Calculated properties

According to AM05, ZrSi2-type hafnium disilicide has a DOS within ~0.2 eV of EF of 0.228 states/eV per atom.
At the SCAN level, tetragonal AgCu2Ga in P4/mmm, no. 123 shows a DOS within ~0.2 eV of EF of 0.276 states/eV per atom and an average Fermi velocity of 11.30 10⁵ m/s.